Simulation summary

Q: What does PBEsol + transition-state theory with r²SCAN vibrations give for the Al vacancy (V_Al) in Cu2Al3 in P-3m1, no. 164 (remark: the same calculation in r2SCAN missed its lab check on diffusion in compounds; its lowest form is Cu vacancy plus Cu on Al's site)?
A: The log10(D_defect,c / cm² s⁻¹) at 300 °C is -10.6.